DFT results

[r2SCAN+D4] Lu(OH)3·H2O (space group P1): magnetization M = 0.0 μB/atom
[r2SCAN+rVV10] NaYCu2O4 (space group Cmmm): magnetization M = 0.0 μB/atom
[r2SCAN+rVV10] Sr2MnI4F2 (space group P-4m2): magnetization M = 0.0 μB/atom
[r2SCAN+rVV10] RbLi2Sb (space group Fm-3m): magnetization M = 0.0 μB/atom
[DFT (r2SCAN)] OsO2 (space group Pmn21): magnetization M = 0.0 μB/atom
[r2SCAN+rVV10] Lu(OH)2Cl (space group P21/m): magnetization M = 0.0 μB/atom
[DFT (r2SCAN)] TiMo2B2 (space group P4/mbm): magnetization M = 0.0 μB/atom
[r2SCAN+U] Mg(BF4)F (space group Cmc21): magnetization M = 0.0 μB/atom
[DFT (r2SCAN)] TaVAl (space group Cmcm): magnetization M = 0.0 μB/atom
[DFT (r2SCAN)] Li2SiTeO6 (space group Pnn2): magnetization M = 0.0 μB/atom
[r2SCAN+U] BaMo2O4 (space group P21/m): magnetization M = 0.0 μB/atom
[r2SCAN+rVV10] CrOF (space group Pca21): magnetization M = 0.0 μB/atom